{"formula": "2H-stannic sulfide", "case": "two-dimensional crystal, 1-layer slab", "experiment": "SnS2 (P-3m1): electron affinity 4.24 eV", "xc": "LDA", "electron affinity χ [eV]": 5.50}
{"formula": "antifluorite Na2Se", "sg": "Fm-3m", "case": "(110) surface, 19.3 Å film", "xc": "PBE", "electron affinity χ [eV]": 2.70}
{"formula": "HfS8Sn3", "sg": "P-3m1", "case": "two-dimensional crystal, layer count 3", "xc": "LDA", "electron affinity χ [eV]": 6.10}
{"formula": "ordered InP0.2As0.8(100) surface", "sg": "I-4m2", "case": "4.3 Å thick film", "xc": "LDA", "electron affinity χ [eV]": 3.81}
{"formula": "delafossite silver gallate(11-20) surface", "sg": "R-3m", "case": "4.5 Å thick film", "xc": "HSE06@PBE", "electron affinity χ [eV]": 4.21}
{"formula": "HfSiO4", "sg": "I41/amd", "case": "(110) surface, 7.0 Å film", "xc": "HSE06@PBE", "electron affinity χ [eV]": 3.05}
{"formula": "MgSiO3", "sg": "C2/m", "case": "(100) surface, 15.5 Å film", "xc": "HSE06@PBE", "electron affinity χ [eV]": 2.83}
{"formula": "WO2F2 (tungsten dioxydifluoride)", "sg": "Cmcm", "case": "two-dimensional crystal, layer count 3", "xc": "LDA", "electron affinity χ [eV]": 6.53}
{"formula": "ordered Sc0.5In0.5N(001) surface", "sg": "I4_1/amd", "case": "6.8 Å thick film", "xc": "optB86b-vdW", "electron affinity χ [eV]": 3.90}
{"formula": "ordered In0.5Al0.5As(11-20) surface", "sg": "P3m1", "case": "4.1 Å thick film", "xc": "PBEsol", "electron affinity χ [eV]": 3.70}
{"formula": "AlSb", "sg": "F-43m", "case": "(110) surface, 11.0 Å film", "experiment": "electron affinity 3.65 eV (single crystal, (110) face, photoelectric threshold minus gap)", "xc": "HSE06@PBE", "electron affinity χ [eV]": 4.00}
{"formula": "GaS (gallium monosulfide)", "case": "Pb atom occupying a Ga lattice site in a sheet, 1/18 substitution", "xc": "r2SCAN", "remark": "doubtful", "electron affinity χ [eV]": 4.37}